Computed values

Q: What does DFT-r2SCAN give for the (110) surface of CoNiSi2 in Pmm2 (4.3 Å film)?
A: The total magnetic moment per atom is 0.25 μB per atom.

Q: What does MS2 give for the point defect Ga_Al (next to 6 Al and 6 Hf) in ordered Zr0.5Hf1.5AlN in P3m1, no. 156 (12.5% Ga doping)?
A: The N(E) within ~0.4 eV of EF is 0.330 states/eV per atom.

Q: What does DFT-PBE give for CsYCdTe3 in Cmcm, no. 63?
A: The formation energy per atom is -1.11 eV per atom.

Q: What does PET-OMat-S (machine-learned potential) give for ordered Sb2Se1.5Te1.5 in C2/m, no. 12 (remark: without LO-TO splitting)?
A: The ω_max(Γ) is 185 cm-1.